DFT results

crystal & symmetry & case & theory & remark & result \\
\hline
Zr$_{3}$MoRu$_{2}$Si$_{3}$(010) surface & Amm2 & 17.7 Å thick layer & MACE-MPA-0 (machine-learned potential) & - & γ$_{surf}$ 2.32 J/m^2 \\
In$_{6}$AlP$_{6}$Sb & R3m & neutral $\mathrm{V_{P}}$ (site 4 of 6), 42-site supercell, all Δμ = 0 relative to the elemental phases & DFT (PBEsol) & doubtful: it relaxed to a cell whose proportions differ from the given one's by over 8% & defect formation energy 2.57 eV \\
KNaMnH$_{6}$ & F$\bar{4}$3m & - & HSE06 hybrid DFT & - & magnetic moment 0.33 μB per atom \\
MoCoGe$_{4}$(110) surface & Pmc2$_{1}$ & 9.5 Å thick layer & DFT-LDA & doubtful: it includes the strain energy of another functional's geometry & γ$_{surf}$ 1.50 J/m^2 \\
Pt$_{3}$Al & P4/mbm & $\mathrm{Hf_{Al}}$, sublattice concentration 1/8 & rev-vdW-DF2 & - & N(E) within ~0.4 eV of E$_{F}$ 0.547 states/eV per atom \\
Cr$_{2}$Nb$_{2}$C$_{3}$Si & P3m1 & $\mathrm{Mn_{Cr}}$ (site 2 of 4), dopant: Mn, 8.33% & DFT (PBEsol) & doubtful & N(E) within ~0.4 eV of E$_{F}$ 0.652 states/eV per atom; electron spin polarization in an energy window around E$_{F}$ 15.09 %; total magnetic moment per cell 9.864 Bohr magnetons; largest on-site spin moment 2.075 Bohr magnetons \\
CaAg2Zn2 & I4/mmm & - & r2SCAN+D3(BJ) & doubtful: it includes the strain energy of another functional's geometry & ΔH$_{f}$ -0.18 eV per atom \\
MoFe$_{4}$ & P$\bar{1}$ & - & DFT (PBEsol) & - & mean atomic volume 11.8 Å³/atom \\
MgW$_{4}$Ir$_{5}$ & P4/mmm & - & OFR2 & doubtful: it includes the strain energy of another functional's geometry & ΔH$_{f}$ -0.31 eV per atom \\
V$_{5}$Mo$_{4}$Rh & P4/mmm & - & MS-B86bl & - & calculated band gap 0.00 eV \\
Rb$_{2}$ScAgF$_{6}$ & R$\bar{3}$ & - & r2SCAN meta-GGA & doubtful: the cell is unstable against strain in DFT & elastic constant C$_{11}$ 42.02 GPa; elastic constant C$_{12}$ 77.54 GPa; elastic constant C$_{13}$ 41.91 GPa; elastic constant C$_{33}$ 56.65 GPa; elastic constant C$_{44}$ 4.50 GPa \\
Ge7S2SeTe4 & Cm & Sb substituting for Te (site 4 of 4), 1 in 12 & PET-OMAD-S (machine-learned potential) & doubtful: the cells may differ in a second way, such as a distortion that only some of them made, so their differences needn't come from the stated change & energy of substitution 0.77 eV \\